Mn2VCr3O8 (manganese vanadium chromium oxide) [No. 12]
functional: DFT (r2SCAN)
magnetic moment: 0.07 μ_B/atom